{"compound": "ordered In₀.₈Al₀.₂P₀.₄Sb₀.₆", "space_group": "P1", "system": "neutral interstitial hydrogen, 30-atom cell, from the pure elements", "method": "r²SCAN+SOC", "remark": "doubtful: it includes the strain energy of another functional's geometry", "ΔE_f [eV]": 1.01}